Calculated properties

Within r2SCAN+rVV10, a shorted capacitor of wurtzite ZnO (0001) between Pt(111) electrodes (8 cation planes thick, fcc Pt strained to fit the film, abrupt single-domain model) (remark: not checked against measurements) is found to have a mid-film strain along the film normal, referenced to bulk with identical in-plane lattice constants of 0.2 % and a bulk ⟨Δz⟩ (mean out-of-plane polar cation–anion offset) of 0.63 Å. a shorted capacitor of polar (Pca21) HfO2 (001) between NiO2-ended LaNiO3(001) electrodes (8 cation planes thick, cubic perovskite LaNiO3 strained to fit the film, abrupt single-domain model, polarization counted from cubic fluorite) was studied in r2SCAN+rVV10 (remark: not checked against measurements; the electrode is strained by up to 6.6%; an electrode reconstructed), where its mid-film strain along the film normal, referenced to bulk with identical in-plane lattice constants equals 0.0 %. a shorted capacitor of tetragonal (P4mm) BaTiO3 (001) between Au(001) electrodes (16 cation planes thick, ending in TiO2 below and BaO above, fcc Au strained to fit the film, abrupt single-domain model, polarized toward the top interface) was studied in r2SCAN+rVV10 (remark: not checked against measurements), where its mid-film strain along the film normal, referenced to bulk with identical in-plane lattice constants equals 0.0 % and its bulk ⟨Δz⟩ (mean out-of-plane polar cation–anion offset) equals 0.14 Å. a short-circuited Al(001)/BaTiO3(001)/Al(001) capacitor with a tetragonal P4mm film (16 cation planes thick, ending in TiO2 below and BaO above, fcc Al strained to fit the film, abrupt single-domain model, polarized away from the top interface) was studied in r2SCAN+rVV10 (remark: not checked against measurements; an electrode reconstructed), where its mid-film strain along the film normal, referenced to bulk with identical in-plane lattice constants equals -0.4 %. Within r2SCAN+rVV10, a short-circuited capacitor of tetragonal P42/nmc ZrO2(100) with Ti-terminated TiN(111) electrodes (8 cation planes thick, clamped to the polar phase's lattice, pseudocubic indices, fourfold axis in the plane along the polar phase's long axis, rock-salt TiN strained to fit the film, abrupt single-domain model) (remark: not checked against measurements) is found to have a mid-film strain along the film normal, referenced to bulk with identical in-plane lattice constants of 0.1 %. Within r2SCAN+rVV10, a short-circuited Ag(001)/PbTiO3(001)/Ag(001) capacitor with a tetragonal P4mm film (17 cation planes thick, ending in TiO2, fcc Ag strained to fit the film, abrupt single-domain model) (remark: not checked against measurements; the electrode is strained by up to 5.0%) is found to have a mid-film strain along the film normal, referenced to bulk with identical in-plane lattice constants of -3.2 %.